Calculated properties

As1 Te2 Zn3 in No. 36 / DFT (r2SCAN) / volume 26.1 Å³ per atom